DFT results

Compound; Symmetry; System; Theory; Computed E_gap [eV]
NaLi2AcSb2; P-3m1, no. 164; -; B1WC; 0.97
TaSbRh6; P4/mmm, no. 123; -; HSE06 hybrid DFT; 0.00
PbZrO3; Amm2, no. 38; +0.75% uniaxial strain along [001]; r2SCAN meta-GGA; 3.13
Mg3Pb5S8; R3m, no. 160; -; HSE06 hybrid DFT; 1.57